1. F-terminated Si(111) with one F per top-layer Si atom, etch step (*Si)2SiF2 + Cl(g) → (*Si)SiClF2 + *Si• (Cl• breaking the Si-Si back bond; once the site has reacted with 1 F2), surface area of 1.15 nm² per cell: r2SCAN+rVV10 (remark: an adsorbed atom starts beneath the surface; its electronic state is in doubt) length of the newly formed Si-Cl bond in the product 2.02 Å